Simulation summary

Compound  Symmetry  Case  Theory  Remark  Result
stannous sulfide (100)  #87  11.1 Å film  HSE  -  γ_surf 0.04 J/m2
In2NP  #156  C_P (site 1 of 2), 1 in 8  r²SCAN  doubtful  ΔE_sub 2.39 eV
SrFe2ZrO6  Pmn21  (110) surface, 8.8 Å film  WC  not the ground state  net magnetization 0.80 Bohr magnetons per atom
GeLi2PbS3Se (010)  #8  18.4 Å film  EV93  -  CBM depth below vacuum 2.46 eV